- Al2MgO4 spinel, Br substitutional on O (Br_O), chemical potentials referenced to the elemental phases: rev-vdW-DF2 with HSE06 band edges (remark: not converged with the cell's size; not checked against measurements) E_form (EF at midgap) 5.89 eV, favored charge state for the Fermi level at the gap center 1 e